First-principles data

| formula | space group | method | remark | result |
|---|---|---|---|---|
| In5GaAs4Sb2 | P3m1, No. 156 | r2SCAN | - | computed band gap 0.00 eV |
| C20H12I2N4O4 | Cc, No. 9 | PBEsol+D3 | doubtful: it includes the strain energy of another functional's geometry | energy of formation -0.09 eV/atom |